| crystal | case | functional | Sn-Br bond distance [angstrom] |
|---|---|---|---|
| gaseous tin tetrabromide (SnBr4) | Sn atom (bonded to 4 Br), one molecule in free space | r2SCAN+rVV10 | 2.45 |